r²SCAN + SOC predicts that (NH4)2H2P2O6 (No. 56) has a VB spin splitting of 0.00 meV, a valence-band spin-splitting strength α_v of 0.00 eV Å, an energy separation of the spin-split conduction bands of 0.00 meV and a conduction band spin splitting parameter α_c of 0.00 eV Å. r²SCAN + SOC predicts that Na2Sn3Cl8 (No. 12) has a VB spin splitting of 0.00 meV, a valence-band spin-splitting strength α_v of 0.00 eV Å, an energy separation of the spin-split conduction bands of 0.00 meV and a conduction band spin splitting parameter α_c of 0.00 eV Å.